Computed values

Li2MnSiO4 (space group Pnma) was studied in r²SCAN+U, where its nearest neighbours (Si–O) equals 1.64 Å, its nearest neighbours (Li–O) equals 1.93 Å and its nearest neighbours (Mn–O) equals 2.05 Å.

orthorhombic Er3Cu4Si4 (space group Immm) was studied in r2SCAN, where its mean Bader basin volume (Er) equals 15.0 Å³, its mean Bader basin volume (Cu) equals 14.1 Å³ and its mean Bader basin volume (Si) equals 19.4 Å³.

monoclinic Bi4Se5S (space group C2/m) was studied in r²SCAN+rVV10, where its field gradient Vzz (S) equals -6.12 ×10²¹ V/m², its field gradient's asymmetry (S) equals 0.04, its quadrupole coupling size (S) equals 10.3 MHz and its highest NQR line (S) equals 5.14 MHz.

Within r2SCAN, monoclinic PbPaVO5 (space group C2/c) is found to have a nearest neighbours (V–O) of 1.88 Å, a nearest neighbours (Pa–O) of 2.15 Å and a nearest neighbours (Pb–O) of 2.41 Å.

Within r2SCAN, tetragonal BaZnInSn2 (space group I-4m2) is found to have an interband ε2 (0.5 eV) of 32, an interband ε2 (0.75 eV) of 37, an interband ε2 (1 eV) of 31, an interband ε2 (1.25 eV) of 27, an interband ε2 (1.5 eV) of 26 and an interband ε2 (2 eV) of 31.

trigonal CuMnPtO6 (space group P-31c) was studied in HSE06, where its calculated least direct gap equals 0.16 eV.

monoclinic La2Ir2Ga (space group C2/c) was studied in r2SCAN, where its volume equals 22.2 Å³/atom.

cubic Cs2PuBr6 (space group Fm-3m) was studied in r²SCAN+U, where its sizes of spin moments (with spin-orbit coupling, Pu) equals 3.82 μB.

orthorhombic RbAlTiO4 (space group Pna2_1) was studied in r2SCAN, where its volume equals 17.0 Å³/atom.

Within r²SCAN+SOC, orthorhombic Zr2AtCl5 (space group Amm2) is found to have a valence spin splitting of 7 meV, a valence spin splitting coefficient α of 0.66 eV Å and a conduction spin splitting of 1 meV.

Within r2SCAN, orthorhombic Au3In2Bi (space group Cmcm) is found to have a colour CIELAB (L*) of 90, a colour CIELAB (a*) of 0.00, a colour CIELAB (b*) of 2 and a colour CIELAB (C*) of 2.

melilite-type Gd2Be2GeO7 was studied in r2SCAN, where its nearest neighbours (Be–O) equals 1.56 Å, its nearest neighbours (Ge–O) equals 1.74 Å and its nearest neighbours (Gd–O) equals 2.29 Å.